DFT results

| crystal | space group | system | theory | ionisation energy [eV] | experiment |
|---|---|---|---|---|---|
| HgSe (mercury selenide) | #154 | (10-10) surface plane, slab thickness = 12.4 Å | PBE | 5.7 | HgSe (F-43m): ionisation energy = 5.8 eV (photoelectric threshold) |